First-principles data

r²SCAN predicts that an O vacancy near the interface of SiO2 on the polar faces of GaN (3.0 Å into the amorphous SiO2 from interface 1, the Ga face, (0001), of GaN against SiO2, total charge 0, reaction: among the atoms of Si-Si + HF, a step that breaks Ga-F, Si-Si and O-H and forms Ga-H, Si-F and Si-F) (remark: one path at one site in one model; a more direct path may be much lower; more than one step, with one saddle converged; only H's modes are counted, with one too many at the saddle; not checked against measurements) has a zero-point correction to the forward barrier (with hydrogen) of -0.106 eV, a zero-point correction to the forward barrier (with deuterium) of -0.075 eV, a zero-point correction to the reverse barrier (with hydrogen) of 0.001 eV, a zero-point correction to the reverse barrier (with deuterium) of 0.001 eV, a zero-point correction to the reaction energy (with hydrogen) of -0.107 eV and a zero-point correction to the reaction energy (with deuterium) of -0.076 eV.

PBEsol gives polar orthorhombic (Pca21) ZrO2 with Tm on 6.25% of the cation sites and compensating vacancies on 1.56% of the O sites (stress-free, one quasi-random Zr30Tm2O63 cell, uniform polarization reversal with oxygen crossing the cation planes, through Pbcm) (remark: not checked against measurements) a switching barrier of 137.7 meV per formula unit, an energy of the reversed state relative to the start, with the dopants left in place of 2.1 meV per formula unit and a spontaneous polarization (half the charge switched along c) of 66.3 μC/cm².

HSE06 on r2SCAN geometries predicts that a Zn atom (bonded to 4 O at 1.90 to 2.02 Å) (the higher in coupling of 2 such) in a-InZnO (In:Zn = 2:1) (melt-quench model no. 8, without defects) (remark: such values missed their lab check; a learned potential made the glass) has a quadrupole coupling C_Q of ⁶⁷Zn of 21.4 MHz.

HSE06 on r2SCAN geometries gives an In atom (bonded to 5 O; 3.79 Å from the defect) at interstitial H (charge -1; as a hydroxyl; nearest metals Zn at 2.4 Å, Zn at 2.6 Å, Zn at 2.7 Å, Zn at 2.9 Å and Zn at 3.0 Å) in a-InZnO (In:Zn = 1:5) (remark: such values missed their lab check, which had only other elements; a learned potential made the glass; it may ionize in a larger cell; metals trap two of the electrons, and in HSE06 such forms are almost never as stable as charge +1) a quadrupole coupling C_Q of ¹¹⁵In of 270 MHz.

HISS predicts that a Ga vacancy near the interface of Al2O3 on In0.5Ga0.5As(110) (9.1 Å into the In0.5Ga0.5As from interface 2, the lower (110) face of In0.5Ga0.5As against Al2O3, at a site bonded to 4 As) (remark: one site in one model; a metastable level in HSE06; the defect moves or rebonds away from this site; the same calculation in HSE06 missed its lab check) has a transition level above valence band of In0.5Ga0.5As (+3/+2) of 0.28 eV and a transition level above valence band of In0.5Ga0.5As (0/-1) of 0.68 eV.

rev-vdW-DF2 predicts that an ordered monolayer of the alcohol C18H38O (R-OH → RO* + H*, R = octadecyl, H* on a surface anion) on bare AlN(10-10) (2.59 molecules per nm², 2 per cell) (remark: this kind of calculation missed its lab check; such tilts were far too large) has a mean tilt of the tails from the surface normal of 63 degrees.

HSE06 predicts that P incorporated on the Si sublattice adjacent to an O interstitial in β-silicon nitride (total magnetic moment 0 μB for q = +1 and 1 μB for q = 0, metastable configuration at q = +1) (remark: it has rearranged away from the named sites; the pair isn't bound at some charges; such values missed their lab check) has a relaxation energy (charge 0, from the geometry of charge +1) of 3.93 eV.

harmonic transition-state theory on optB88-vdW//rev-vdW-DF2 predicts that the reaction Ru(chd)(CO)2* → Ru(chd)(CO)* + CO* on Ru(10-15) (chd: 1,3-cyclohexadiene) (remark: the same calculation in rev-vdW-DF2 missed its lab check on barriers; an adsorbate's ring lies on the surface, and has nearly left its metal) has a log10 of the backward rate constant in s⁻¹ (300 °C, per site at unit coverages) of 12.6.

LDA predicts that sphalerite-type BeO with Mg occupying 41.7% of the cation sublattice (σ = 0, single SQS configuration, Be₂₈Mg₂₀O₄₈) (remark: the same calculation in HSE06 missed its lab check) has a calculated band gap (counting any defect levels) of 4.94 eV.

rev-vdW-DF2 predicts that the reaction Zr(cyclo[C(CH3)CHCCHCH])(MeCp)* → Zr(MeCp)* + cyclo[C(CH3)CHCCHCH]* on Al-terminated D023-ZrAl3(110) (remark: this method puts whole depositions too far uphill; an adsorbate's ring lies on the surface, and has nearly left its metal) has a reaction energy (each species adsorbed separately) of 0.24 eV.

HSE06+D3(BJ)//r2SCAN+rVV10 gives Al/InAs(110) (single adatom, bare surface) (remark: the same calculation in r2SCAN+rVV10 missed its lab check on metal adatoms; the adatom is metastable, as it's lower once it enters or rearranges the surface; the program warned about an electronic state) an adsorption energy from the free atom (negative if bound) of -2.357 eV.

LDA on r2SCAN+rVV10 geometries predicts that a free-standing (001) slab of monoclinic (P21/c) ZrO₂ with 6 cation layers (2×1 in-plane supercell, bare slab, 1 Nb replacing Zr plus 1 N replacing O in a 54 Å² cell, dopants in the topmost cation layer) (remark: not checked against measurements) has a solution energy (taking up monoclinic NbON and giving off monoclinic ZrO2) of -0.081 eV per Nb and a change on doping in the vacuum-level step (face near the dopants minus far face) of -0.27 eV.

ωB97X-D3(BJ) gives the gas-phase protolysis Cu(P(CH3)3)Cp + HI → Cu(P(CH3)3)I + CpH a Cu-C distance (reacting bond in the first reactant) of 2.22 Å, a Cu-C Mayer bond order (reacting bond in the first reactant) of 1.34, a Hirshfeld charge on the Cu in the first reactant of 0.28 e, a H-I distance (reacting bond in the second reactant) of 1.61 Å and a H-I Mayer bond order (reacting bond in the second reactant) of 0.99.

HSE06 on r2SCAN geometries predicts that an O atom (bonded to 3 In; 3.46 Å from the defect) at interstitial H (charge -1; as H on metal; nearest metals Zn at 1.6 Å, In at 1.9 Å, Ga at 2.5 Å, Ga at 3.0 Å and Ga at 3.4 Å) in amorphous indium gallium zinc oxide with an atomic ratio of In:Ga:Zn = 1:1:2 (remark: such values missed their lab check; a learned potential made the glass; usually not the lowest form at this charge; includes a lasting rearrangement of the glass) has a quadrupole coupling C_Q of ¹⁷O of 5.49 MHz.

LAK on r2SCAN geometries predicts that an In atom (bonded to 5 O; to 4 O without the defect; 3.52 Å from the defect) at an O vacancy holding one H (charge -1; as H on metal; the missing O was bonded to 3 Ga; nearest metals Ga at 1.7 Å, Ga at 2.0 Å, Ga at 2.2 Å, Ga at 3.0 Å and Zn at 3.3 Å) in amorphous InGaZnO₄ quenched at 3 K/ps (remark: such values missed their lab check, which had only other elements; a learned potential made the glass; metals trap two of the electrons, and in HSE06 such forms are almost never as stable as charge +1) has a quadrupole coupling C_Q of ¹¹⁵In of -150 MHz.

r2SCAN on r2SCAN+rVV10 geometries predicts that intact adsorbed SiMe3(NMe2) on pristine InP (110) facet (coverage 0.68 × 10¹⁴ cm⁻²) has a shift of the vacuum level by the adsorbate (relative to the adsorbate-free surface) of -0.85 eV.

HSE06 on r2SCAN geometries gives InGaZnO4 (R3m) with Br on 6.25% of the O sites (3.1×10²¹ cm⁻³) (crystal with Ga and Zn in separate layers, periodic array of neutral dopants, site beside 1 Ga and 3 Zn, at the undoped r2SCAN lattice, site symmetry 3m, no spin-orbit coupling) (remark: this method missed its lab check; the structure may be peculiar to so small a cell; the Fermi level is uncertain) a Fermi level above the valence band edge of 4.739 eV and a rise of the absorption edge of 1.750 eV.

rev-vdW-DF2//r2SCAN+rVV10 gives the reaction S(g) → S(surface) on initially clean Si(100)-p(2×2) with buckled dimers after adsorption of 1.7 S atoms per nm² (surface area of 1.18 nm² per cell) (remark: r2SCAN+rVV10 missed its lab check on metals) a mean reaction energy (from zero up to this coverage) of -4.80 eV.

PBEsol on HSE06 geometries gives C incorporated on the O sublattice adjacent to Ta incorporated on the Hf sublattice in monoclinic hafnia (charge 0, spin 1/2, on the O site with 4 Hf at a mean 2.20 Å, about C1 symmetry, nucleus: O with 4 Hf at 2.14 to 2.23 Å, 2.75 Å from the atom with the most spin) (remark: this charge is never the stable one) an isotropic ¹⁷O hyperfine coupling a of -4.23 MHz, an axial ¹⁷O hyperfine coupling b (A∥ = a + 2b) of -3.74 MHz, a quadrupole coupling eQVzz/h of ¹⁷O of -0.63 MHz and a net spin on the atom (in its Voronoi cell) of 0.024 electrons.

r2SCAN on HSE06 geometries gives Ir incorporated on the Ga sublattice in alpha-gallium(III) nitride (charge +1, spin 1/2, about Cs symmetry, nucleus: Ga with 4 N at 1.94 to 1.99 Å, 3.25 Å from the atom with the most spin, mean of 2 alike) (remark: the isotropic part lacks core polarization; in a test radical the isotropic part was over 25% off the all-electron value) an isotropic ⁶⁹Ga hyperfine coupling a of 52.0 MHz and an axial ⁶⁹Ga hyperfine coupling b (A∥ = a + 2b) of 3.25 MHz.

vdW-DF2 predicts that TaCl₅ on clean Ti(0001) (coverage 0.84 per nm², reacted: split into TaCl3 (on Ti) and 2 × Cl (on Ti), 2 Ta-Cl bonds opened) (remark: the same calculation in r2SCAN+rVV10 missed its lab check; other products may be lower) has a reactive adsorption energy from the gas (negative if exothermic) of -5.90 eV.

PBEsol gives perovskite CaTiO3 with 1 Mg for Ti and 2 Nb for Ti in 8 formula units (lowest arrangement found, stress-free, space group P1, pseudocubic axes a ≤ b ≤ c) (remark: not checked against measurements; the cell is polar, so this may be a frozen ferroelectric's response; includes local shifts around the defects) an ionic polarization from formal charges of 5.2 μC/cm².

r2SCAN on r2SCAN+rVV10 geometries gives the reaction Hf-O + HCl → Hf-Cl + H-O of one molecule with one Hf-O bond in amorphous Hf2Si2O5N2 (at one 2.24 Å bond picked for a low transition state, with the attacked Hf bonded to 3 O and 2 N, and the leaving O to 1 Si and 2 Hf at angles of 110° and 112° to the bond) (remark: the same calculation in r2SCAN+rVV10 missed its lab check on reaction energies; a learned potential made the glass; other bonds change too; the search is unsure in glasses with a metal; the molecule falls apart with no barrier; the attacked bond doesn't fully break; includes a lasting rearrangement of the glass) a reaction energy (from the free gas and the empty glass, negative if favourable) of -0.27 eV.

PBEsol on r2SCAN+rVV10 geometries gives a substrate-free ZrO₂ film 6 cation layers thick, cut parallel to the (110) plane of the tetragonal P42/nmc crystal (indexed with a = 3.6 Å, b = 3.6 Å, c = 5.2 Å, coverage of 2 H₂O per 26 Å² on each surface) (remark: the same calculation in r2SCAN+rVV10 missed its lab check; the bare film is only metastable) an energy change from the bare film (per H2O taken up, negative if favorable) of -1.748 eV.